{"formula": "titanium dioxide (TiO2)", "sg": "No. 60", "case": "in the SnO2 lattice", "xc": "HSE", "computed smallest direct gap [eV]": 3.665, "lab value": "unstrained TiO2 (anatase, I41/amd): smallest direct gap = 3.5 eV"}
{"formula": "ScYTa2O8", "sg": "No. 5", "xc": "GGA-PBEsol", "volume [Å³/atom]": 11}